First-principles data

1. orthorhombic cadmium stannate (Cd₂SnO₄) (space group Pbam), germanium substituting for cadmium, 1 of 8 replaced: r2SCAN+D3(BJ) calculated widest DOS gap near the Fermi level E_F 0.874 eV, calculated occupied-unoccupied gap 0.874 eV
2. hexagonal Y₃NiIn₂Ga₃(101̄0) surface (space group P6̄2m), film 12.3 angstroms in thickness: PBEsol specific surface energy 1.04 J m⁻²
3. rhombohedral La₂FePdO₆(112̄0) surface (space group R3̄), film 11.3 angstroms in thickness: HSE06 (remark: not the ground state) total magnetic moment per atom 0.40 μB/atom
4. cubic ScAu₂Al(110) surface (space group Fm3̄m), film 11.5 angstroms in thickness: vdW-DF-cx E_vac − E_F 3.81 eV
5. triclinic In₇As₂Sb₅ (space group P1): HSE03+SOC calculated occupied-unoccupied gap 0.051 eV
6. monoclinic Ge₂ZrF₈ (space group C2/m), free-standing 2D crystal, layer count 2: rVV10 ionization potential 7.28 eV
7. Cu2ZnSnS4 (space group I-4), O substituting for S, 1 in 16: r2SCAN+D3(BJ) substitutional energy -0.39 eV
8. orthorhombic ordered Ba₀.₂₅Ca₀.₇₅Se (space group Imma): HSE06 lattice constant a 6.175 Å, cell length b 6.183 Å, cell parameter along the c axis 24.39 Å, volumetric mass density 4.091 g/cm^3, ⟨d_NN⟩ 2.971 Å, average distance between Ba and its 6 nearest neighbours 3.139 Å
9. tetragonal CaRu₂C₂(100) surface (space group I4/mmm), film 5.7 angstroms in thickness: HISS+SOC (remark: doubtful: it includes the strain energy of another functional's geometry) specific surface energy 1.45 J m⁻²
10. La4Ni3O8 (space group Fmmm), P substituting for O (site 1 of 3), 1 in 16: r2SCAN density of electronic states g(E) within roughly 0.4 eV on either side of the Fermi level 0.194 states/eV per atom, spin polarisation in the vicinity of the Fermi level -28.56 %, maximum local spin moment 0.819 μ_B
11. monoclinic ordered In₀.₈₇₅Ga₀.₁₂₅P₀.₈₇₅Sb₀.₁₂₅ (space group Cm), neutral indium vacancy (site 5 of 7), 32-atom cell, μ_i = μ_i(pure element): r2SCAN formation energy 4.05 eV
12. orthorhombic Ti₃NbC₂N₂ (space group Cmmm): vdW-DF3-opt1 density of electronic states g(E) within roughly 0.4 eV on either side of the Fermi level 0.366 states/eV per atom
13. cubic Fe₃Sn₇ (space group Im3̄m), neutral carbon in an interstitial position, 40-atom simulation cell, Sn-rich chemical potentials: r2SCAN+SOC formation energy 2.36 eV
14. monoclinic Sc₂Bi₂Sb₂Te₉ (space group Cm): MACE-MPA-0+D3(BJ) (machine-learned potential) mean atomic volume 31.6 Å³/atom
15. NaLiSiH6 (space group P312): GW (G0W0 from r2SCAN) calculated widest DOS gap near the Fermi level E_F 4.832 eV, calculated occupied-unoccupied gap 4.832 eV
16. monoclinic Ta₄Cr₇Mo (space group P2/m), two widely spaced dopants: MS2 (remark: doubtful: it includes the strain energy of another functional's geometry) pair association energy (negative favors association) -0.002 eV
17. Ba₂PtAuAl₄, (010) thin film, film thickness ~8 Å, plane indexed on the ordered lattice: PBEsol calculated bandgap 0.00 eV
18. trigonal Sr₂PtIn₆ (space group P3̄m1): PET-OMat-S (machine-learned potential) lowest optical phonon frequency at Γ (imaginary shown as negative) 30.51 cm-1
19. monoclinic CdHg₅S₂Se₂Te₂ (space group C2): PET-OMat-S (machine-learned potential) B_0 41 GPa
20. 2H-niobium diselenide (space group P6₃/mmc), iodine substituting for selenium, 1 of 16 replaced: GFN1-xTB (tight binding) (remark: doubtful: it relaxed to a cell whose proportions differ from the given one's by over 8%) density of electronic states g(E) within roughly 0.4 eV on either side of the Fermi level 0.962 states/eV per atom
21. monoclinic Au₅Ag₂Zn₅ (space group C2/m), neutral gold vacancy (next to 2 Ag, 3 Au and 7 Zn), 36-atom cell, μ_i = μ_i(pure element): PBEsol formation energy 1.00 eV
22. orthorhombic Ag₂SnSe₃(010) surface (space group Cmc2₁), film 7.3 angstroms in thickness: PET-OMat-S (machine-learned potential) specific surface energy 0.10 J m⁻²
23. TaRh₂Al, (110) thin film, thickness of about 10 Å, with substitution of the outermost Al by In: HSE06 E_vac − E_F 4.51 eV
24. Cu2MnSiS4 (space group I-42m), (100) surface, 5.3 Å film: PBEsol+DMFT maximum dynamically screened moment of a d shell in the paramagnetic state 4.609 μ_B, largest instantaneous d-electron local moment 4.653 μ_B